First-principles data

CaLaCuGaO5 [Cm]
functional: DFT (r2SCAN)
remark: has imaginary modes; without LO-TO splitting
highest-frequency Γ mode without LO–TO splitting: 693 1/cm

MoO₈RbS₂ [P3̄]
functional: r2SCAN+U
highest phonon frequency ω_max: 1283 1/cm
phonon band center: 480 1/cm
Debye temperature θD from the average phonon frequency: 920 K
max. phononic bandgap width: 337 1/cm
zero-point energy correction: 89.2 meV atom⁻¹
cv at 298 K: 0.529 J/g·K